First-principles data

Compound & Functional & Effective mass of electrons [mₑ] \\
\hline
m-HfO2 & GGA-PBEsol & 1.26 \\